{"compound": "VAl5", "space_group": "P6322", "method": "hybrid DFT (HSE06)", "calculated band gap Eg [eV]": 0.00}